Computed values

r2SCAN+SOC predicts that a neutral vacancy on the S sublattice (VS) (site 1 of 2) in La5CaS8 in I-4, #82 (28-atom supercell) has a near-Fermi-level density of states (DOS, window half-width ≈ 0.4 eV) of 0.527 states/eV per atom.
hybrid DFT (HSE06) predicts that a neutral Te vacancy (3-fold site) in LaZrTe3 in C2/m (30-atom cell) has a near-Fermi-level density of states (DOS, window half-width ≈ 0.4 eV) of 0.456 states/eV per atom.